Q: What does DFT-HSE06 give for KTl2Cu2F7 (No. 139)?
A: The calculated E_gap is 2.63 eV.

Task: estimate the r²SCAN+rVV10 result for KTlZrS3 (No. 11).
Answer: V_zz(Zr) 2.06 ×10²¹ V/m², Zr quadrupolar asymmetry parameter η_Q 1, magnitude of the Zr quadrupole coupling constant 8.79 MHz and maximum zirconium nuclear quadrupole resonance (NQR) frequency 2.33 MHz